DFT results

r²SCAN gives barium iron lead oxide (Ba2FePbO6) (Fm-3m) (remark: not the ground state) a unit-cell parameter a of 8.215 Å, a mass per unit volume of 7.591 g cm⁻³, a mean NN distance of 2.151 Å, a shortest center-to-vertex distance in the Pb coordination polyhedron of 2.176 Å and a d_max from Pb to its first coordination shell of 2.176 Å. rev-vdW-DF2 predicts that CuC2N3 (Cmcm) ([001]–[100] shear strain: +1.2%) (remark: doubtful) has a harmonic mean of the directional hole effective masses of 1.091 mₑ. r²SCAN gives Ge5Si4C (Imm2) a d_max from Ge to its first coordination shell of 2.400 Å. LAK gives SnPb2SrTe3S (Pm) (-2% strain applied along the [100] axis) a harmonic mean of the directional hole effective masses of 0.144 mₑ. GGA-PBEsol predicts that the Gd-Co-In compound GdCoIn5 (P4/mmm) (remark: without LO-TO splitting) has a highest-frequency Γ mode without LO–TO splitting of 200 cm^-1. LDA gives rocksalt GaN (biaxially strained by +0.75% in the (110) plane) a strain energy of 1.673 meV atom⁻¹ and an average in-plane normal stress (+ tensile, − compressive) of 4.211 GPa. r2SCAN+D3(BJ) gives C10H6F6N2O2 (P-1) a d_max from C to its first coordination shell of 1.411 Å. MACE-MPA-0 (machine-learned potential) predicts that the V-Mn-Os compound V5MnOs4 (P4/mmm) has a Hill-averaged shear modulus G_H of 101.7 GPa, a Young's modulus E in the Hill approximation of 270.1 GPa, a c11 of 404.9 GPa, a c12 of 192.9 GPa, a c13 of 215.9 GPa and a c33 of 312.8 GPa.